First-principles data

[r2SCAN] SrCaPtAu in F-43m, (110) surface, 5.1 Å film (remark: doubtful): work function = 2.40 eV